Formula & Case & Functional & Remark & Nuclear quadrupole coupling constant C_Q of ⁷¹Ga [MHz] \\
\hline
amorphous InGaZnO4 (cooled at 3 K/ps) & Ga atom (bonded to 4 O; 2.91 Å from the defect) at an O vacancy holding two H (charge 0; as two H on metals; the missing O was bonded to 2 In and 1 Ga; nearest metals Ga at 1.9 Å, In at 2.0 Å, In at 2.5 Å, Zn at 3.1 Å and Ga at 3.4 Å) & HSE06 on r²SCAN geometries & such values missed their lab check; a learned potential made the glass; the sign means little, as η is near 1 & -25.0 \\